Formula	Space group	Method	⟨q_Bader⟩(Ir) [e]	⟨q_Bader⟩(S) [e]
IrS₄	P2₁/c	r2SCAN+rVV10	0.60	-0.15